Q: What does r2SCAN give for MnIrO4 in I4_1md?
A: The free path beyond which half of the heat is carried at 300 K by the Boltzmann equation in r2SCAN is 161.8 nm and the share of the heat-carrying phonons' scattering that is by four-phonon collisions at 300 K by the Boltzmann equation in r2SCAN is 2.0 %.

Task: estimate the r2SCAN result for spinel CoFe2O4.
Answer: free path beyond which half of the heat is carried at 300 K by the Boltzmann equation in r2SCAN 104.2 nm and share of the heat-carrying phonons' scattering that is by four-phonon collisions at 300 K by the Boltzmann equation in r2SCAN 7.0 %

Task: estimate the r2SCAN result for BaSrGdBiO6 in P-1.
Answer: free path beyond which half of the heat is carried at 300 K by the Boltzmann equation in r2SCAN 22.8 nm and share of the heat-carrying phonons' scattering that is by four-phonon collisions at 300 K by the Boltzmann equation in r2SCAN 17.9 %

Q: What does r2SCAN give for Gd5Ru2O12 in C2/m?
A: The free path beyond which half of the heat is carried at 300 K by the Boltzmann equation in r2SCAN is 74.4 nm and the share of the heat-carrying phonons' scattering that is by four-phonon collisions at 300 K by the Boltzmann equation in r2SCAN is 3.2 %.

Task: estimate the r2SCAN+rVV10 result for La4AgTe3 in P2/c.
Answer: free path beyond which half of the heat is carried at 300 K by the Boltzmann equation in r2SCAN 30.0 nm and share of the heat-carrying phonons' scattering that is by four-phonon collisions at 300 K by the Boltzmann equation in r2SCAN 12.6 %

Q: What does r2SCAN give for Mn5O8 in C2/m?
A: The free path beyond which half of the heat is carried at 300 K by the Boltzmann equation in r2SCAN is 47.6 nm and the share of the heat-carrying phonons' scattering that is by four-phonon collisions at 300 K by the Boltzmann equation in r2SCAN is 5.5 %.

Task: estimate the r2SCAN result for RaSi6N8 in Imm2.
Answer: free path beyond which half of the heat is carried at 300 K by the Boltzmann equation in r2SCAN 49.2 nm, mean lattice thermal conductivity with one isotope of each element at 300 K by the Boltzmann equation in r2SCAN 26.74 W/(m K) and share of the heat-carrying phonons' scattering that is by four-phonon collisions at 300 K by the Boltzmann equation in r2SCAN 7.4 %

Q: What does r2SCAN give for wurtzite-stannite Cu2HgSiS4?
A: The free path beyond which half of the heat is carried at 300 K by the Boltzmann equation in r2SCAN is 93.2 nm, the mean lattice thermal conductivity with one isotope of each element at 300 K by the Boltzmann equation in r2SCAN is 1.42 W/(m K) and the share of the heat-carrying phonons' scattering that is by four-phonon collisions at 300 K by the Boltzmann equation in r2SCAN is 25.0 %.

Q: What does r2SCAN give for InAl11O17 in P6_3/mmc?
A: The free path beyond which half of the heat is carried at 300 K by the Boltzmann equation in r2SCAN is 19.3 nm and the share of the heat-carrying phonons' scattering that is by four-phonon collisions at 300 K by the Boltzmann equation in r2SCAN is 10.9 %.

Q: What does r2SCAN give for CuHgInTe3 in Cm?
A: The free path beyond which half of the heat is carried at 300 K by the Boltzmann equation in r2SCAN is 80.0 nm and the share of the heat-carrying phonons' scattering that is by four-phonon collisions at 300 K by the Boltzmann equation in r2SCAN is 24.8 %.

Q: What does r2SCAN give for holmium orthoferrite (HoFeO3)?
A: The free path beyond which half of the heat is carried at 300 K by the Boltzmann equation in r2SCAN is 41.3 nm and the share of the heat-carrying phonons' scattering that is by four-phonon collisions at 300 K by the Boltzmann equation in r2SCAN is 10.6 %.

Q: What does r2SCAN+rVV10 give for Sc2GaP in Cmcm?
A: The free path beyond which half of the heat is carried at 300 K by the Boltzmann equation in r2SCAN is 27.6 nm and the share of the heat-carrying phonons' scattering that is by four-phonon collisions at 300 K by the Boltzmann equation in r2SCAN is 9.2 %.

Task: estimate the r2SCAN result for Ba2GeSi3O10 in P2_1.
Answer: free path beyond which half of the heat is carried at 300 K by the Boltzmann equation in r2SCAN 13.3 nm, mean lattice thermal conductivity with one isotope of each element at 300 K by the Boltzmann equation in r2SCAN 1.45 W/(m K) and share of the heat-carrying phonons' scattering that is by four-phonon collisions at 300 K by the Boltzmann equation in r2SCAN 17.0 %

Task: estimate the r2SCAN result for LaBiSe in P4/nmm.
Answer: free path beyond which half of the heat is carried at 300 K by the Boltzmann equation in r2SCAN 17.8 nm and share of the heat-carrying phonons' scattering that is by four-phonon collisions at 300 K by the Boltzmann equation in r2SCAN 13.5 %

Q: What does r2SCAN+rVV10 give for In2SnS in I-42d?
A: The free path beyond which half of the heat is carried at 300 K by the Boltzmann equation in r2SCAN is 84.1 nm and the share of the heat-carrying phonons' scattering that is by four-phonon collisions at 300 K by the Boltzmann equation in r2SCAN is 22.4 %.

Task: estimate the r2SCAN result for Er2AlS in Cmcm.
Answer: free path beyond which half of the heat is carried at 300 K by the Boltzmann equation in r2SCAN 66.2 nm and share of the heat-carrying phonons' scattering that is by four-phonon collisions at 300 K by the Boltzmann equation in r2SCAN 13.5 %

Q: What does r2SCAN give for CsEr6CI12 in R-3?
A: The free path beyond which half of the heat is carried at 300 K by the Boltzmann equation in r2SCAN is 19.1 nm and the share of the heat-carrying phonons' scattering that is by four-phonon collisions at 300 K by the Boltzmann equation in r2SCAN is 15.0 %.

Task: estimate the r2SCAN result for MgMn2As2 in P-3m1.
Answer: free path beyond which half of the heat is carried at 300 K by the Boltzmann equation in r2SCAN 10.4 nm and share of the heat-carrying phonons' scattering that is by four-phonon collisions at 300 K by the Boltzmann equation in r2SCAN 9.3 %

Q: What does r2SCAN give for Gd7Ni2Te2 in Imm2?
A: The free path beyond which half of the heat is carried at 300 K by the Boltzmann equation in r2SCAN is 21.0 nm and the share of the heat-carrying phonons' scattering that is by four-phonon collisions at 300 K by the Boltzmann equation in r2SCAN is 4.9 %.

Task: estimate the r2SCAN+rVV10 result for PaOI2 in R3m.
Answer: free path beyond which half of the heat is carried at 300 K by the Boltzmann equation in r2SCAN 27.4 nm and share of the heat-carrying phonons' scattering that is by four-phonon collisions at 300 K by the Boltzmann equation in r2SCAN 10.4 %

Q: What does r2SCAN give for Ca2AgCoN2 in Pmmm?
A: The free path beyond which half of the heat is carried at 300 K by the Boltzmann equation in r2SCAN is 8.5 nm and the share of the heat-carrying phonons' scattering that is by four-phonon collisions at 300 K by the Boltzmann equation in r2SCAN is 18.3 %.

Q: What does r2SCAN give for MnAl2O4 spinel in Fd-3m?
A: The free path beyond which half of the heat is carried at 300 K by the Boltzmann equation in r2SCAN is 47.4 nm and the share of the heat-carrying phonons' scattering that is by four-phonon collisions at 300 K by the Boltzmann equation in r2SCAN is 2.9 %.

Q: What does r2SCAN give for Gd3AlO6 in Cmc2_1?
A: The free path beyond which half of the heat is carried at 300 K by the Boltzmann equation in r2SCAN is 59.8 nm and the share of the heat-carrying phonons' scattering that is by four-phonon collisions at 300 K by the Boltzmann equation in r2SCAN is 7.0 %.

Q: What does r2SCAN give for HfMoN2 in Pnma?
A: The free path beyond which half of the heat is carried at 300 K by the Boltzmann equation in r2SCAN is 47.5 nm and the share of the heat-carrying phonons' scattering that is by four-phonon collisions at 300 K by the Boltzmann equation in r2SCAN is 2.8 %.